## spinel Ni2GeO4, (100) surface
r²SCAN+U results
adsorption energy of H on an anion: -0.02 eV